CoNiGa<sub>2</sub>Ge(10-10) slab (space group P3m1, #156), spin polarisation off by PBEsol -> surface energy 1.42 J/m2
Sb<sub>9</sub>Te(0001) slab (space group R-3m, #166) by r2SCAN+rVV10 -> surface energy 0.19 J/m2
Ba<sub>4</sub>Zn<sub>5</sub>As<sub>4</sub>O<sub>3</sub>(151) slab (space group C222<sub>1</sub>, #20) by r2SCAN+rVV10 -> surface energy 0.81 J/m2
La<sub>4</sub>Cu<sub>2</sub>Te<sub>3</sub>(112) slab (space group C2/m, #12) by r2SCAN -> surface energy 0.62 J/m2
Lu<sub>6</sub>Mg<sub>5</sub>Ge<sub>5</sub>O<sub>24</sub>(110) slab (space group I-42d, #122) by r2SCAN -> surface energy 1.72 J/m2
Mg<sub>3</sub>V<sub>2</sub>O<sub>8</sub>(01-12) slab (space group R-3m, #166) by r2SCAN -> surface energy 1.23 J/m2
NaCoAl4 (space group Pmma), (001) surface, no spin by r2SCAN -> surface energy 0.59 J/m2
ordered RuGe<sub>0.5</sub>Si<sub>0.5</sub>(100) slab (space group P2<sub>1</sub>, #4) by r2SCAN -> surface energy 1.66 J/m2
PdS<sub>2</sub>O<sub>7</sub>(310) slab (space group Cmcm, #63) by r2SCAN+rVV10 -> surface energy 0.18 J/m2
RaB2O4 (space group R-3c), (10-17) surface by r2SCAN+rVV10 -> surface energy 0.56 J/m2
Ga<sub>2</sub>GeTe(110) slab (space group I-42d, #122) by r2SCAN+rVV10 -> surface energy 0.72 J/m2
Zr<sub>2</sub>SnC MAX phase(0001) slab by r2SCAN -> surface energy 1.88 J/m2
Ba<sub>3</sub>AgCdS<sub>3</sub>F<sub>3</sub>(116) slab (space group Pmmn, #59) by r2SCAN -> surface energy 0.57 J/m2
LiSm4Ni (space group F-43m), (111) surface, another cut, no spin by r2SCAN -> surface energy 0.98 J/m2
SiAs<sub>2</sub>Te<sub>4</sub>(120) slab (space group P4<sub>2</sub>/m, #84) by r2SCAN+rVV10 -> surface energy 0.14 J/m2
ordered W<sub>0.5</sub>Mo<sub>0.5</sub>O<sub>3</sub>(10-10) slab (space group P3, #143) by r2SCAN+U -> surface energy 0.55 J/m2